First-principles data

Crystal	Symmetry	Functional	Remark	Highest zone-center phonon [cm-1]
monoclinic Sr₂HfZrO₆	Pm, monoclinic	HSE06	without LO-TO splitting	780